## monoclinic hafnia (P21/c), complex formed by Lu incorporated on the Hf sublattice and W incorporated on the Hf sublattice, charge 0, spin 1/2, about C1 symmetry, nucleus: Lu with 7 O at 2.14 to 2.33 Å, part of the defect, 3.3 Å from the atom with the most spin
PBEsol on HSE06 geometries results
remark: the isotropic part lacks core polarization
isotropic hyperfine constant a_iso of lutetium-175: 36.2 MHz
anisotropic ¹⁷⁵Lu hyperfine constant b (A∥ = a + 2b): 1.83 MHz